## monoclinic C₅H₁₀N₂S₂ (C2/c, #15)
HSE06+D3 results
calculated band gap: 4.75 eV